crystal; space group; case; theory; remark; surface formation energy [J/m²]
S8V4Zn (100); F-43m; -; r²SCAN; -; 0.38
CaIn2Sb2 (0001); R-3m; -; r2SCAN+rVV10; -; 0.74
CdCr2SeS3; Imm2; (013) surface; r²SCAN; may be polar; 0.79
Hf3TiN; C2/m; (010) surface; r²SCAN; -; 1.83
MnScTiS4; Imma; (011) surface; r²SCAN; -; 0.74
Co3Ru; P-6m2; (10-11) surface; r²SCAN; -; 2.41
spinel Ni3Se4 (100); -; -; r²SCAN; -; 0.52
VNiB; Pnma; (101) surface, no spin; r²SCAN; -; 3.59